{"compound": "AlAs₂CuLi₂", "space_group": "R3m", "method": "PBE", "remark": "doubtful: it includes the strain energy of another functional's geometry", "E_form [eV per atom]": -0.43}
{"compound": "ordered Zr₀.₅Ti₀.₅H", "space_group": "Pm", "method": "vdW-DF-cx", "E_form [eV per atom]": -0.45}
{"compound": "ordered Cd₀.₅Zn₀.₅Se", "space_group": "R3m", "method": "PET-OMat-S (machine-learned potential)", "E_form [eV per atom]": -0.64}
{"compound": "AlF₉Ga₂", "space_group": "P-3m1", "method": "r2SCAN", "remark": "doubtful: it includes the strain energy of another functional's geometry", "E_form [eV per atom]": -3.15}
{"compound": "Sn7ZnO8", "space_group": "Pmm2", "method": "PBE+D3(BJ)", "E_form [eV per atom]": -1.27}
{"compound": "TaTiW₂", "space_group": "Cmm2", "method": "r2SCAN", "remark": "doubtful: it includes the strain energy of another functional's geometry", "E_form [eV per atom]": 0.03}
{"compound": "ordered MgSn₀.₂₅Ge₀.₂₅Si₀.₅O₃", "space_group": "P1", "method": "PBEsol", "E_form [eV per atom]": -2.48}
{"compound": "Sc3In2N5", "space_group": "C2/m", "method": "SCAN", "remark": "doubtful: it includes the strain energy of another functional's geometry", "E_form [eV per atom]": -1.26}